Within DFT-PBE, Cu₂CaSiTe₄ in I4̄2m (remark: doubtful: it includes the strain energy of another functional's geometry) is found to have an energy of formation of -0.39 eV/atom.